First-principles data

| Formula | Symmetry | Case | Theory | Remark | Transition level above the valence band top at -2% biaxial strain in the (001) plane in the most favourable orientation (-1/-2) [eV] | Transition level above the valence band top at +2% biaxial strain in the (001) plane in the most favourable orientation (-1/-2) [eV] | Transition level above the valence band top at -1% strain under uniaxial stress along [110] in the most favourable orientation (-1/-2) [eV] | Transition level above the valence band top at +1% strain under uniaxial stress along [110] in the most favourable orientation (-1/-2) [eV] |
|---|---|---|---|---|---|---|---|---|
| diamond cubic silicon | Fd-3m, No. 227 | substitutional In atom next to a substitutional Ga atom, lowest formation energy configuration for each q | HSE06 hybrid DFT | the pair may not be bound; a charge isn't stable at this strain | 1.022 | 0.957 | 1.060 | 1.091 |